DFT results

r²SCAN ΔSCF on r²SCAN+rVV10 geometries gives a surface Hf atom (bonded to 6 O; 0.9 Å below the adsorbate-free surface's top heavy atom) beside reacted SiH4 (split into SiH3 (on Hf and O) and H (on Hf)) on clean m-HfO$_2$(001) (coverage 0.95 per nm²) (remark: its lab check passed, but had no case like this; the surface is metastable, as it has a lower form; other products may be lower; less sure for a transition metal in a compound) a core-level Hf 4f7/2 binding-energy shift (relative to the substrate's own line) of 0.00 eV, an initial-state part of the Hf 4f7/2 shift (relative to the substrate's own line) of -0.16 eV and a final-state (screening) part of the Hf 4f7/2 shift (relative to the substrate's own line) of 0.16 eV.